Simulation summary

amorphous indium zinc oxide with an atomic In:Zn ratio of 1:3, O atom (bonded to 1 In and 3 Zn at 1.92 to 2.13 Å), quenched structure 7, no defects
functional: HSE06 on r2SCAN geometries
remark: such values missed their lab check; a learned potential made the glass
electric quadrupole coupling constant C_Q of the O-17 nucleus: -2.08 MHz

amorphous indium zinc oxide with an atomic In:Zn ratio of 5:1, O atom (neighbours Zn at 1.98 Å (which has 4 O), In at 2.11 Å (5 O), In at 2.22 Å (6 O), In at 2.26 Å (4 O); 2.67 Å from the defect) at an O vacancy holding one H (charge +1; as H on metal; the missing O was bonded to 4 In; nearest metals In at 2.0 Å, In at 2.4 Å, In at 2.4 Å, In at 2.9 Å and In at 3.4 Å)
functional: HSE06 on r2SCAN geometries
remark: such values missed their lab check; a learned potential made the glass
electric quadrupole coupling constant C_Q of the O-17 nucleus: -2.63 MHz
η (EFG): 0.38

amorphous In-Ga-Zn oxide (In:Ga:Zn = 1:1:4), O atom (bonded to 2 In and 2 Zn at 1.99 to 2.19 Å), defect-free, quenched sample 5
functional: HSE06 on r2SCAN geometries
remark: such values missed their lab check; a learned potential made the glass
electric quadrupole coupling constant C_Q of the O-17 nucleus: 3.43 MHz

amorphous indium zinc oxide with an atomic In:Zn ratio of 1:1, O atom (bonded to 1 In and 3 Zn at 2.02 to 2.23 Å), quenched structure 6, no defects
functional: HSE06 on r2SCAN geometries
remark: such values missed their lab check; a learned potential made the glass
electric quadrupole coupling constant C_Q of the O-17 nucleus: 3.29 MHz

amorphous indium gallium oxide with an atomic In:Ga ratio of 1:2, O atom (bonded to 1 In and 2 Ga; 2.63 Å from the defect) at interstitial H (charge -1; as a hydroxyl; nearest metals Ga at 2.5 Å, Ga at 2.5 Å, Ga at 2.5 Å, Ga at 2.6 Å and In at 2.8 Å)
functional: DFT-r2SCAN
remark: such values missed their lab check; a learned potential made the glass; metals trap two of the electrons, and in HSE06 such forms are almost never as stable as charge +1; includes a lasting rearrangement of the glass
electric quadrupole coupling constant C_Q of the O-17 nucleus: 3.68 MHz
η (EFG): 0.39

amorphous In-Ga-Zn oxide (In:Ga:Zn = 10:1:1), O atom (bonded to 4 In; 3.61 Å from the defect) at interstitial H (charge -1; as a hydroxyl; nearest metals In at 2.7 Å, In at 2.8 Å, In at 2.8 Å, In at 3.0 Å and In at 3.0 Å)
functional: DFT-r2SCAN
remark: such values missed their lab check; a learned potential made the glass; metals trap two of the electrons, and in HSE06 such forms are almost never as stable as charge +1; includes a lasting rearrangement of the glass
electric quadrupole coupling constant C_Q of the O-17 nucleus: -1.71 MHz
η (EFG): 0.82

a-InGaZnO (In:Ga:Zn = 3:2:1), O atom (neighbours Ga at 1.93 Å (which has 4 O), In at 2.17 Å (5 O), In at 2.19 Å (5 O), In at 2.20 Å (5 O); 3.79 Å from the defect) at an O vacancy holding one H (charge +1; as H on metal; the missing O was bonded to 3 In; nearest metals In at 2.0 Å, In at 2.5 Å, In at 3.2 Å, In at 3.3 Å and Ga at 3.5 Å)
functional: DFT-r2SCAN
remark: such values missed their lab check; a learned potential made the glass
electric quadrupole coupling constant C_Q of the O-17 nucleus: -2.37 MHz
η (EFG): 0.68

amorphous In-Ga-Zn oxide (In:Ga:Zn = 1:4:1), O atom (neighbours Ga at 1.87 Å (which has 5 O), In at 2.06 Å (5 O), In at 2.13 Å (6 O); 2.66 Å from the defect) at an O vacancy holding one H (charge -1; as H on metal; the missing O was bonded to 2 Ga and 1 Zn; nearest metals Zn at 1.6 Å, Ga at 1.7 Å, Ga at 1.9 Å, Ga at 3.2 Å and Ga at 3.2 Å)
functional: LAK on r2SCAN geometries
remark: such values missed their lab check; a learned potential made the glass; metals trap two of the electrons, and in HSE06 such forms are almost never as stable as charge +1
electric quadrupole coupling constant C_Q of the O-17 nucleus: 4.43 MHz
η (EFG): 0.52